First-principles data

crystal & theory & remark & thermodynamic threshold energy at 0 K [eV] \\
\hline
reaction BHFCl(g) + e⁻ → BHCl⁺(g) + F⁻(g) + e⁻ & r2SCAN-D4//ωB97X-D3(BJ) & not checked against measurements & 11.53 \\